Calculated properties

GaAl₄Se₇ (Pmn2₁, orthorhombic), neutral Al vacancy defect (site 1 of 2), 24-atom simulation cell | r2SCAN+SOC (remark: doubtful: the average over energy may be far from the value at the Fermi level itself, and can even change the other way) | density of states within about 0.4 eV of the Fermi energy: 0.206 states/eV per atom
tistarite (titanium sesquioxide), Ti-site Au, 25% Au substitution | rSCAN | density of states within about 0.4 eV of the Fermi energy: 0.669 states/eV per atom
Ti₅Nb₅Si₆ (Cm, monoclinic), neutral Si vacancy defect (site 1 of 4), 48-atom simulation cell | HSE12 | density of states within about 0.4 eV of the Fermi energy: 0.495 states/eV per atom
La₃TiAl₂O₉ (Cmmm, orthorhombic), neutral La vacancy defect (site 2 of 2), 30-atom simulation cell | r²SCAN | density of states within about 0.4 eV of the Fermi energy: 0.354 states/eV per atom | degree of spin polarisation around EF: -23.14 % | total spin moment per cell: 0.896 μ_B | largest on-site spin moment: 0.097 μ_B
Bi₂Pd (Fm3̄m, cubic), neutral Pd vacancy defect, 24-atom simulation cell | HSE06 | density of states within about 0.4 eV of the Fermi energy: 0.351 states/eV per atom
W₆SeS₃ (Amm2, orthorhombic) | GFN1-xTB (tight binding) | density of states within about 0.4 eV of the Fermi energy: 0.695 states/eV per atom
Ba₂La₂Zr₃TiN₁₀ (I4mm, tetragonal) | GGA-PBEsol | density of states within about 0.4 eV of the Fermi energy: 0.555 states/eV per atom | E_mix (ref. BaLaTi₂N₅ and BaLaZr₂N₅, both P4/mmm): 2.138 meV atom⁻¹
Pt2Se3Te (P1), neutral Pt vacancy (next to 4 Se and 2 Te), 36-atom cell | HISS | density of states within about 0.4 eV of the Fermi energy: 0.145 states/eV per atom
Ir3Si (I4/mcm), Hf substituting for Ir (13-fold site), 1 in 24 | HSE06 | density of states within about 0.4 eV of the Fermi energy: 0.345 states/eV per atom
Hf₂RhAl₃ (R3̄m, rhombohedral), neutral Al antisite on the Rh site, 24-atom simulation cell | optB86b-vdW | density of states within about 0.4 eV of the Fermi energy: 0.736 states/eV per atom
Pt₃Ni₂CuAl₆ (Cmmm, orthorhombic), neutral Al vacancy defect (next to 6 Al, 4 Ni and 4 Pt), 24-atom simulation cell | HSE06 | density of states within about 0.4 eV of the Fermi energy: 0.292 states/eV per atom
Pd8Zn2As (Immm) | r2SCAN+SOC | density of states within about 0.4 eV of the Fermi energy: 0.414 states/eV per atom
L12 Pt₃In, Pt-site Bi, 4.17% Bi substitution | TM | density of states within about 0.4 eV of the Fermi energy: 0.510 states/eV per atom
Ti₃Nb₁₃ (Amm2, orthorhombic), Nb-site Hf (site 2 of 7), 7.69% Hf substitution | GGA-PBEsol | density of states within about 0.4 eV of the Fermi energy: 1.488 states/eV per atom
SrAg2Al5 (Immm) | HSE06 | density of states within about 0.4 eV of the Fermi energy: 0.256 states/eV per atom
CaMg₂LaAg₄ (R3̄m, rhombohedral), neutral La vacancy defect, 32-atom simulation cell | HISS | density of states within about 0.4 eV of the Fermi energy: 0.443 states/eV per atom